Computed values

r2SCAN+rVV10 run on ScGaN2 (010) surface [No. 12], 7.7 Å film (remark: doubtful: the cell's symmetry or starting geometry may have kept it from a lower structure) finished: electron affinity = 3.6 eV
PBEsol run on Ni5Si (001) surface [No. 59], 9.8 Å film finished: calculated band gap = 0.0 eV
PBEsol+DMFT run on Nb2W (001) surface [No. 139], 4.9 Å film finished: largest lasting moment of a d shell in the paramagnet = 0.169 μB, largest instantaneous moment of a d shell = 1.773 μB, mass enhancement of the quasiparticles = 1.132
PET-OMat-S (machine-learned potential) run on V3CrMn [No. 63] finished: formation energy = -0.2 eV/atom
HSE06 run on ScCoP [No. 62], neutral point defect V_Co, 24-atom cell, from the pure elements (remark: doubtful: it includes the strain energy of another functional's geometry) finished: formation energy = -2.0 eV
PET-MAD-S 1.6 (machine-learned potential) run on YScSb2 [No. 59] finished: lowest optical phonon at the zone centre (negative if imaginary) = 56.17 cm⁻¹
LAK run on NiAs-type AlAs [P63/mmc], Te substituting for As, 1 in 18 (remark: doubtful) finished: density of states within about 0.4 eV of the Fermi level = 0.106 states/eV per atom
optB88-vdW run on L12 TiPt3 [No. 221] finished: density of states within about 0.4 eV of the Fermi level = 0.830 states/eV per atom
HSE06 run on MgZn7O8 [C2], neutral Zn vacancy (site 4 of 4), 32-atom cell, from the pure elements (remark: doubtful: it includes the strain energy of another functional's geometry) finished: formation energy = 7.2 eV
HSE06 run on Fe4PtPd [No. 216] (remark: doubtful) finished: formation energy = -0.2 eV/atom
PET-MAD-S 1.6 (machine-learned potential) run on La4SbSe3 [No. 47], point defect S_Se (site 2 of 2), 1 in 12 finished: substitution energy = -0.2 eV
r2SCAN+D3(BJ) run on WSSe [No. 62], freestanding sheet, 2 layers finished: hole mass (harmonic mean over directions) = 1.072 m_e
r²SCAN run on Pd6Ge2S [P-62m], (10-10) surface, 6.0 Å film finished: density of states within about 0.2 eV of the Fermi level = 0.405 states/eV per atom
mBEEF run on MgInVCl6 (11-20) surface [No. 149], 12.6 Å film finished: magnetic moment = 0.2 μB/atom
LDA run on CsNa2As [No. 59], neutral point defect V_As, 32-atom cell, from the pure elements (remark: doubtful: it includes the strain energy of another functional's geometry) finished: formation energy = 2.5 eV
r²SCAN run on FeNi5B6 [No. 38] finished: lattice constant a = 8.913 Å, lattice constant b = 2.912 Å, lattice constant c = 7.313 Å
PBEsol run on CaIn2 (11-20) surface [No. 194], 4.9 Å film finished: work function = 3.7 eV
HSE06 run on RhPd [No. 164] finished: calculated band gap = 0.0 eV
MS-PBEl run on Ti3In [Pmmn] finished: calculated band gap = 0.0 eV
GAM run on TiTa5W6 [No. 12], neutral point defect V_Ta (site 2 of 3), 24-atom cell, from the pure elements (remark: doubtful: it includes the strain energy of another functional's geometry) finished: formation energy = 6.6 eV
BEEF-vdW run on MnNi5P [P4/mmm], Cu substituting for Ni (11-fold site), 1 in 20 (remark: doubtful: it includes the strain energy of another functional's geometry) finished: substitution energy = 0.5 eV
r²SCAN run on Ta7NbAu4 [No. 107] finished: density = 16.80 g/cm³, mean distance to the nearest neighbour = 2.825 Å, lattice constant a = 4.754 Å, lattice constant c = 18.78 Å, mean distance from Nb to its 14 nearest neighbours = 3.049 Å, mean distance from Ta to its 14 nearest neighbours = 3.039 Å
mBEEF run on SrIrZnSn (11-20) surface [No. 160], 8.8 Å film (remark: doubtful: it includes the strain energy of another functional's geometry) finished: surface energy = 1.0 J/m2
SCAN+rVV10 run on Hf5Ga (010) surface [No. 65], 6.5 Å film (remark: doubtful: it includes the strain energy of another functional's geometry) finished: surface energy = 2.2 J/m2